{"formula": "CaCo2Ga3", "sg": "Cmcm, #63", "case": "(100) surface plane", "xc": "DFT (r2SCAN)", "remark": "on the CaGa side of (100), with the saddle 0.18 eV below the gas", "dissociative adsorption barrier of gas-phase NH3 (r2SCAN) [eV]": 0.00}
{"formula": "Tm4Ni3Ga", "sg": "Pmm2", "case": "(001) surface", "xc": "DFT (r2SCAN)", "remark": "on the first side of (001), with the saddle 0.26 eV below the gas", "dissociative adsorption barrier of gas-phase NH3 (r2SCAN) [eV]": 0.00}
{"formula": "Ba4AlSi3", "sg": "Pmm2, #25", "case": "(010) surface plane", "xc": "DFT (r2SCAN)", "remark": "on the BaSi side of (010), with the saddle 0.13 eV below the gas", "dissociative adsorption barrier of gas-phase NH3 (r2SCAN) [eV]": 0.00}
{"formula": "DyCuSi", "sg": "P63/mmc", "case": "(10-12) surface", "xc": "DFT (r2SCAN)", "remark": "on (10−12), with the saddle 0.28 eV below the gas", "dissociative adsorption barrier of gas-phase NH3 (r2SCAN) [eV]": 0.00}
{"formula": "ordered Hf0.5Zr0.5AuGa", "sg": "P-6m2, #187", "case": "(11-20) surface plane", "xc": "DFT (r2SCAN)", "remark": "on (11−20), with the saddle 0.43 eV below the gas", "dissociative adsorption barrier of gas-phase NH3 (r2SCAN) [eV]": 0.00}
{"formula": "Tb2SeS", "sg": "R3m", "case": "(01-12) surface", "xc": "DFT (r2SCAN)", "remark": "on the Tb side of (01−12), with the saddle 0.47 eV below the gas", "dissociative adsorption barrier of gas-phase NH3 (r2SCAN) [eV]": 0.00}
{"formula": "Ba2In7Ge", "sg": "P-4m2, #115", "case": "(001) surface plane", "xc": "DFT (r2SCAN)", "remark": "on the first side of (001), N next to Ba, H to Ba and In", "dissociative adsorption barrier of gas-phase NH3 (r2SCAN) [eV]": 0.63, "dissociation barrier of adsorbed NH3 (r2SCAN) [eV]": 1.25, "r2SCAN transition-state energy for NH3 dissociation [eV]": 0.626}
{"formula": "SrCu4Si", "sg": "Cmmm", "case": "(110) surface", "xc": "DFT (r2SCAN)", "remark": "on the SrCu side of (110), with the saddle 0.02 eV below the gas", "dissociative adsorption barrier of gas-phase NH3 (r2SCAN) [eV]": 0.00}
{"formula": "Hf3ZrO", "sg": "Cm, #8", "case": "(001) surface plane", "xc": "DFT (r2SCAN)", "remark": "on the second side of (001), with the saddle 0.50 eV below the gas", "dissociative adsorption barrier of gas-phase NH3 (r2SCAN) [eV]": 0.00}
{"formula": "Ti2ZnN", "sg": "Cmcm, #63", "case": "(150) surface plane", "xc": "DFT (r2SCAN)", "remark": "on (150), with the saddle 0.21 eV below the gas", "dissociative adsorption barrier of gas-phase NH3 (r2SCAN) [eV]": 0.00}
{"formula": "Ba2MgSn6", "sg": "P-3m1, #164", "case": "(10-10) surface plane", "xc": "DFT (r2SCAN)", "remark": "on (10−10), N next to Ba, H to Sn", "dissociative adsorption barrier of gas-phase NH3 (r2SCAN) [eV]": 1.12, "dissociation barrier of adsorbed NH3 (r2SCAN) [eV]": 1.79, "r2SCAN transition-state energy for NH3 dissociation [eV]": 1.12}
{"formula": "L21 Cu2TiAl", "case": "(110) surface plane", "xc": "DFT (r2SCAN)", "remark": "on (110), with the saddle 0.32 eV below the gas", "dissociative adsorption barrier of gas-phase NH3 (r2SCAN) [eV]": 0.00}
{"formula": "Sc2SbS", "sg": "Pnma, #62", "case": "(013) surface plane", "xc": "DFT (r2SCAN)", "remark": "on (013), with the saddle 0.24 eV below the gas", "dissociative adsorption barrier of gas-phase NH3 (r2SCAN) [eV]": 0.00}
{"formula": "CrNb3S6", "sg": "P6322, #182", "case": "(0001) surface plane", "xc": "DFT (r2SCAN)", "remark": "on (0001), with the saddle 0.11 eV below the gas", "dissociative adsorption barrier of gas-phase NH3 (r2SCAN) [eV]": 0.00}
{"formula": "Tm3S2", "sg": "R-3m", "case": "(01-15) surface", "xc": "DFT (r2SCAN)", "remark": "on (01−15), with the saddle 0.20 eV below the gas", "dissociative adsorption barrier of gas-phase NH3 (r2SCAN) [eV]": 0.00}
{"formula": "Mn2Al5", "sg": "P63/mmc, #194", "case": "(0001) surface plane", "xc": "DFT (r2SCAN)", "remark": "on the first side of (0001), with the saddle 0.20 eV below the gas", "dissociative adsorption barrier of gas-phase NH3 (r2SCAN) [eV]": 0.00}